Calculations on gold-site cadmium (Cd$_{\mathrm{Au}}$) in Ba-Au compound Ba$_{2}$Au (P$\bar{3}$m1) (on 1 of 9 sublattice sites) with HSE06 yield a substitutional energy of 1.36 eV.